According to DFT (r2SCAN), K substituting for Si in β-silicon nitride (space group P6₃/m, No. 176) (relaxed off-site K, interstitial–vacancy-like configuration, defect charge -3) has an off-centre shift of potassium relative to the lattice site of 2.32 Å.